Fe$_2$SiTi(1 1 0) slab (space group Fm-3m, cubic), 4.0 Å slab
functional: r²SCAN
remark: doubtful
average nearest-neighbor distance ⟨d$_{NN}$⟩: 2.384 Å
geometric slab thickness excluding atomic radii: 2.576 Å
minimum distance between any two atoms: 2.365 Å

Au$_4$CaSc, (110) film, thickness ≈ 10 Å, Cu substituted for the outermost Au
functional: GGA-PBEsol
average nearest-neighbor distance ⟨d$_{NN}$⟩: 2.651 Å
distance between the outermost atomic planes: 8.340 Å
distance from a substituent to the closest unsubstituted atom of the slab: 2.577 Å

ZrMoGe (space group Pnma), (100) surface, 10.5 Å film
functional: r²SCAN
average nearest-neighbor distance ⟨d$_{NN}$⟩: 2.617 Å
geometric slab thickness excluding atomic radii: 9.354 Å
minimum distance between any two atoms: 2.472 Å

Ag$_2$Cu$_7$(1 1 0) slab (space group I4/mmm, tetragonal), 3.9 Å slab
functional: r²SCAN
average nearest-neighbor distance ⟨d$_{NN}$⟩: 2.450 Å
geometric slab thickness excluding atomic radii: 2.036 Å
minimum distance between any two atoms: 2.379 Å

MoTa$_2$Ti$_6$(11-20) slab (space group P-3, trigonal), 11.8 Å slab
functional: r²SCAN
average nearest-neighbor distance ⟨d$_{NN}$⟩: 2.674 Å
geometric slab thickness excluding atomic radii: 10.20 Å
minimum distance between any two atoms: 2.573 Å

TiNiGeSi (space group Pmn21), (100) surface, 3.8 Å film
functional: r²SCAN
average nearest-neighbor distance ⟨d$_{NN}$⟩: 2.401 Å
geometric slab thickness excluding atomic radii: 2.442 Å
minimum distance between any two atoms: 2.318 Å

Sn$_2$V(11-20) slab (space group P6$_4$22, hexagonal), 11.3 Å slab
functional: GGA-PBEsol
remark: doubtful
average nearest-neighbor distance ⟨d$_{NN}$⟩: 2.795 Å
geometric slab thickness excluding atomic radii: 10.73 Å
minimum distance between any two atoms: 2.689 Å

Co$_3$Cu$_5$(11-20) slab (space group R-3m, rhombohedral), 6.2 Å slab
functional: r²SCAN
average nearest-neighbor distance ⟨d$_{NN}$⟩: 2.403 Å
geometric slab thickness excluding atomic radii: 4.930 Å
minimum distance between any two atoms: 2.307 Å

MgSnZr(1 0 0) slab (space group P4/nmm, tetragonal), 10.2 Å slab
functional: r²SCAN
average nearest-neighbor distance ⟨d$_{NN}$⟩: 2.890 Å
geometric slab thickness excluding atomic radii: 8.812 Å
minimum distance between any two atoms: 2.833 Å

TeZr$_3$(1 1 0) slab (space group P4/mmm, tetragonal), 5.2 Å slab
functional: r²SCAN
average nearest-neighbor distance ⟨d$_{NN}$⟩: 2.944 Å
geometric slab thickness excluding atomic radii: 3.592 Å
minimum distance between any two atoms: 2.895 Å

AlPt$_8$(1 0 0) slab (space group I4/mmm, tetragonal), 4.1 Å slab
functional: r²SCAN
average nearest-neighbor distance ⟨d$_{NN}$⟩: 2.651 Å
geometric slab thickness excluding atomic radii: 2.655 Å
minimum distance between any two atoms: 2.597 Å

AgAl$_2$Au$_2$La(10-10) slab (space group P-3m1, trigonal), 11.5 Å slab
functional: r²SCAN
average nearest-neighbor distance ⟨d$_{NN}$⟩: 2.678 Å
geometric slab thickness excluding atomic radii: 10.07 Å
minimum distance between any two atoms: 2.475 Å

Bi$_2$Mg(1 0 0) slab (space group C2/m, monoclinic), 10.2 Å slab
functional: GGA-PBEsol
average nearest-neighbor distance ⟨d$_{NN}$⟩: 3.073 Å
geometric slab thickness excluding atomic radii: 9.877 Å
minimum distance between any two atoms: 2.998 Å

AsO$_6$SbSr(11-20) slab (space group P312, trigonal), 7.7 Å slab
functional: HSE
average nearest-neighbor distance ⟨d$_{NN}$⟩: 1.876 Å
geometric slab thickness excluding atomic radii: 7.125 Å
minimum distance between any two atoms: 1.645 Å

ScSbSe2Te (space group Cm), sheet, 2 layers
functional: r2SCAN+D3(BJ)
average nearest-neighbor distance ⟨d$_{NN}$⟩: 2.754 Å
distance between the outermost atomic planes: 16.68 Å
mean interlayer distance: 9.872 Å

Ni$_6$RhW(1 0 0) slab (space group I4/mmm, tetragonal), 7.3 Å slab
functional: GGA-PBEsol
average nearest-neighbor distance ⟨d$_{NN}$⟩: 2.401 Å
geometric slab thickness excluding atomic radii: 5.722 Å
minimum distance between any two atoms: 2.366 Å

Ca$_3$N$_2$(1 0 0) slab (space group C2/m, monoclinic), 4.9 Å slab
functional: HSE
average nearest-neighbor distance ⟨d$_{NN}$⟩: 2.340 Å
geometric slab thickness excluding atomic radii: 3.901 Å
minimum distance between any two atoms: 2.286 Å

As$_2$YbZn$_2$(11-20) slab (space group P-3m1, trigonal), 4.1 Å slab
functional: r²SCAN
average nearest-neighbor distance ⟨d$_{NN}$⟩: 2.538 Å
geometric slab thickness excluding atomic radii: 2.407 Å
minimum distance between any two atoms: 2.454 Å

PdSe(11-20) slab (space group R3m, rhombohedral), 21.2 Å slab
functional: r²SCAN
average nearest-neighbor distance ⟨d$_{NN}$⟩: 2.522 Å
geometric slab thickness excluding atomic radii: 19.85 Å
minimum distance between any two atoms: 2.483 Å

In$_2$O$_5$Sr$_2$, (100) film, ~14 Å thick, indexed on the ordered crystal's axes, outermost Sr replaced by Ba
functional: GGA-PBEsol
average nearest-neighbor distance ⟨d$_{NN}$⟩: 2.220 Å
distance between the outermost atomic planes: 12.72 Å
distance from a substituent to the closest unsubstituted atom of the slab: 2.558 Å

Ca$_3$NiPd(0 1 0) slab (space group P2$_1$/m, monoclinic), 8.3 Å slab
functional: r²SCAN
average nearest-neighbor distance ⟨d$_{NN}$⟩: 2.740 Å
geometric slab thickness excluding atomic radii: 7.201 Å
minimum distance between any two atoms: 2.197 Å

ordered PbS$_{0.2}$Se$_{0.4}$Te$_{0.4}$(0 1 0) slab (space group C2/m, monoclinic), 8.8 Å slab
functional: r²SCAN
average nearest-neighbor distance ⟨d$_{NN}$⟩: 2.885 Å
geometric slab thickness excluding atomic radii: 7.222 Å
minimum distance between any two atoms: 2.745 Å

AuCaP(11-20) slab (space group P6$_3$/mmc, hexagonal), 8.5 Å slab
functional: r²SCAN
average nearest-neighbor distance ⟨d$_{NN}$⟩: 2.568 Å
geometric slab thickness excluding atomic radii: 6.766 Å
minimum distance between any two atoms: 2.361 Å

Nb6WPd (space group I4/mmm), (100) surface, 6.9 Å film
functional: r²SCAN
average nearest-neighbor distance ⟨d$_{NN}$⟩: 2.742 Å
geometric slab thickness excluding atomic radii: 4.696 Å
minimum distance between any two atoms: 2.691 Å

Ge$_2$LaNi(0 0 1) slab (space group Pnma, orthorhombic), 5.2 Å slab
functional: r²SCAN
average nearest-neighbor distance ⟨d$_{NN}$⟩: 2.516 Å
geometric slab thickness excluding atomic radii: 3.508 Å
minimum distance between any two atoms: 2.310 Å

Al$_4$Ir$_2$LaPd(10-10) slab (space group R-3m, rhombohedral), 3.7 Å slab
functional: r²SCAN
average nearest-neighbor distance ⟨d$_{NN}$⟩: 2.502 Å
geometric slab thickness excluding atomic radii: 4.880 Å
minimum distance between any two atoms: 2.308 Å

Cu$_2$NiSn$_4$(0 1 0) slab (space group C2/m, monoclinic), 8.2 Å slab
functional: r²SCAN
average nearest-neighbor distance ⟨d$_{NN}$⟩: 2.551 Å
geometric slab thickness excluding atomic radii: 6.441 Å
minimum distance between any two atoms: 2.512 Å

Co$_3$Cu$_3$Pt(11-20) slab (space group R3m, rhombohedral), 5.1 Å slab
functional: r²SCAN
average nearest-neighbor distance ⟨d$_{NN}$⟩: 2.415 Å
geometric slab thickness excluding atomic radii: 4.185 Å
minimum distance between any two atoms: 2.325 Å

La$_2$Ni$_3$Si$_2$(1 1 0) slab (space group C2/m, monoclinic), 10.4 Å slab
functional: r²SCAN
average nearest-neighbor distance ⟨d$_{NN}$⟩: 2.445 Å
geometric slab thickness excluding atomic radii: 9.520 Å
minimum distance between any two atoms: 2.232 Å

Rh5Pd (space group P4/mmm), (110) surface, 7.6 Å film
functional: r²SCAN
average nearest-neighbor distance ⟨d$_{NN}$⟩: 2.629 Å
geometric slab thickness excluding atomic radii: 5.830 Å
minimum distance between any two atoms: 2.600 Å

AlNZr$_2$(11-20) slab (space group R-3m, rhombohedral), 6.4 Å slab
functional: r²SCAN
average nearest-neighbor distance ⟨d$_{NN}$⟩: 2.334 Å
geometric slab thickness excluding atomic radii: 4.853 Å
minimum distance between any two atoms: 2.110 Å

Fe$_3$PdPt$_2$(0 0 1) slab (space group P2/m, monoclinic), 13.0 Å slab
functional: GGA-PBEsol
average nearest-neighbor distance ⟨d$_{NN}$⟩: 2.614 Å
geometric slab thickness excluding atomic radii: 10.82 Å
minimum distance between any two atoms: 2.587 Å